{"compound": "Ca₂RhPd₃Ga₄", "space_group": "P4̄m2", "method": "r2SCAN", "unscreened plasma energy of free electrons [eV]": 4.61, "least unscreened plasma energy over polarisations [eV]": 4.18, "lowest plasmon [eV]": 12.79, "plasmonic quality −ε1/ε2 at 633 nm": 0.80, "sunlight absorbed by an opaque piece [%]": 30, "daylight through a 10 nm film [%]": 32}
{"compound": "Hf4O", "space_group": "Cmce", "method": "r2SCAN", "unscreened plasma energy of free electrons [eV]": 3.20, "least unscreened plasma energy over polarisations [eV]": 2.40, "lowest plasmon [eV]": 15.43, "sunlight absorbed by an opaque piece [%]": 46, "daylight through a 10 nm film [%]": 21, "width of hyperbolic range [eV]": 0.00}
{"compound": "Zr4NbRu5", "space_group": "P4/mmm", "method": "r2SCAN", "unscreened plasma energy of free electrons [eV]": 4.16, "least unscreened plasma energy over polarisations [eV]": 3.43, "lowest plasmon [eV]": 11.63, "sunlight absorbed by an opaque piece [%]": 43, "daylight through a 10 nm film [%]": 18, "width of hyperbolic range [eV]": 0.00}
{"compound": "Ba₂Ag₃InSn₄", "space_group": "P4̄m2", "method": "r2SCAN", "unscreened plasma energy of free electrons [eV]": 4.16, "least unscreened plasma energy over polarisations [eV]": 2.45, "lowest plasmon [eV]": 11.03, "sunlight absorbed by an opaque piece [%]": 44, "daylight through a 10 nm film [%]": 26, "width of hyperbolic range [eV]": 0.00}
{"compound": "CaAu₅Zn₂", "space_group": "Immm", "method": "r2SCAN", "unscreened plasma energy of free electrons [eV]": 5.67, "least unscreened plasma energy over polarisations [eV]": 4.69, "plasmonic quality −ε1/ε2 at 633 nm": 1.2, "sunlight absorbed by an opaque piece [%]": 25, "daylight through a 10 nm film [%]": 32, "width of hyperbolic range [eV]": 0.00}
{"compound": "Pd2InGe", "space_group": "P21/m", "method": "r2SCAN", "unscreened plasma energy of free electrons [eV]": 6.15, "least unscreened plasma energy over polarisations [eV]": 4.94, "lowest plasmon [eV]": 11.70, "plasmonic quality −ε1/ε2 at 633 nm": 0.56, "sunlight absorbed by an opaque piece [%]": 33, "daylight through a 10 nm film [%]": 32}
{"compound": "Ba₃Pd₄Bi₂", "space_group": "C2/m", "method": "r2SCAN+rVV10", "unscreened plasma energy of free electrons [eV]": 2.79, "least unscreened plasma energy over polarisations [eV]": 0.47, "lowest plasmon [eV]": 9.86, "sunlight absorbed by an opaque piece [%]": 53, "daylight through a 10 nm film [%]": 36, "width of hyperbolic range [eV]": 0.26}
{"compound": "Sc₃Ir₇P₄", "space_group": "C2/m", "method": "r2SCAN", "unscreened plasma energy of free electrons [eV]": 2.72, "least unscreened plasma energy over polarisations [eV]": 2.02, "lowest plasmon [eV]": 23.10, "sunlight absorbed by an opaque piece [%]": 49, "daylight through a 10 nm film [%]": 21, "width of hyperbolic range [eV]": 0.00}